Formula & Case & Functional & Remark & Result \\
\hline
α-cristobalite SiO$_2$(101) with a single-silanol density of 4.9 nm⁻² & band of the C-C stretch of CH3 bonded to C (mixed with the rock of CH3 bonded to C; bend of CH bonded to two C and Ru; one mode per cell) at the reacting site after the step O-H* + Ru(EtCp)(dmpd) → O-Ru(EtCp)* + Hdmpd (dmpd = 2,4-dimethylpentadienyl), 1.6 nm² per periodic cell & PBEsol & such values missed their lab check in r2SCAN+rVV10; the product may have lower forms & harmonic frequency 961 cm⁻¹ \\
pristine Si(001)(2×1) & band of the rock of CH3 bonded to Si (mixed with the wag of SiH2 bonded to C and Ge; 2 modes per cell) at the reacting site after the step SiH3CH3(g) → SiH2CH3* + H* (at the two atoms of one dimer (bare Si and bare Ge)), 2.4 nm² per periodic cell & rev-vdW-DF2 & the product may have lower forms & mean harmonic wavenumber weighted by IR intensity 833 cm⁻¹ \\